Simulation summary

[rVV10] orthorhombic BrF5 in Cmc21 (remark: doubtful: it relaxed to a cell whose proportions differ from the given one's by over 8%; without LO-TO splitting): highest zone-center phonon frequency = 605 cm⁻¹